Computed values

The neutral aluminum vacancy in fluorite-type platinum dialuminide (Al-rich limit) was studied in r²SCAN, where its defect formation energy equals 2.47 eV.

Within r²SCAN, the (0001) facet of trigonal Zr10Si7 (P-31m) (2 Zr termination above Zr3Si3 and, on the other side, Zr3Si3 termination above Zr2Si) is found to have a mean surface energy γ of 1.75 J m-2 and a mean tensile surface stress τ (in-plane average) of 1.1 N/m.